Computed values

According to PET-OMat-S (machine-learned potential), the iron molybdenum germanide Fe₃Mo₃Ge₂ in R32, rhombohedral has a transverse speed of sound in a polycrystal of 2.420 km/s and an elastic Debye temperature of 341.3 K.

At the PBEsol level, InGa2NAs2 in Cm shows a transverse speed of sound in a polycrystal of 2.651 km/s and an elastic Debye temperature of 325.4 K.

At the PET-OMat-S (machine-learned potential) level, Ta5NbC4 in P4/m shows a transverse speed of sound in a polycrystal of 2.781 km/s and an elastic Debye temperature of 402.2 K.

At the r²SCAN level, GaAl5N6 in P31m shows a transverse speed of sound in a polycrystal of 5.865 km/s and an elastic Debye temperature of 882.8 K.

At the MACE-MPA-0+D3(BJ) (machine-learned potential) level, the potassium lithium bismuth arsenide K₂Li₄BiAs in Pmm2, orthorhombic shows a transverse speed of sound in a polycrystal of 2.028 km/s and an elastic Debye temperature of 230.7 K.

According to HSE06, Sc₂SiGe in Amm2, orthorhombic has a transverse speed of sound in a polycrystal of 4.108 km/s and an elastic Debye temperature of 511.7 K.

According to PBEsol, Pd₂AgAu intermetallic in P2/m, monoclinic has a transverse speed of sound in a polycrystal of 1.984 km/s and an elastic Debye temperature of 266.2 K.

According to PBEsol, PtAg₃ intermetallic in C2/m, monoclinic has a transverse speed of sound in a polycrystal of 1.836 km/s and an elastic Debye temperature of 243.9 K.

According to r²SCAN, Cu₂SiTe₃ in Cmc2₁, orthorhombic has a transverse speed of sound in a polycrystal of 2.228 km/s and an elastic Debye temperature of 249.7 K.

According to PBEsol, Ti5AlMo3Ni3 in Cmm2 has a transverse speed of sound in a polycrystal of 2.712 km/s and an elastic Debye temperature of 376.4 K.

At the SOGGA level, Ca₄Te₃O in Pm3̄m, cubic shows a transverse speed of sound in a polycrystal of 2.618 km/s and an elastic Debye temperature of 285.6 K.

At the PBEsol level, AgZnInSeS2 in P1 (remark: doubtful: it relaxed to a cell whose proportions differ from the given one's by over 8%) shows a transverse speed of sound in a polycrystal of 1.969 km/s and an elastic Debye temperature of 231.3 K.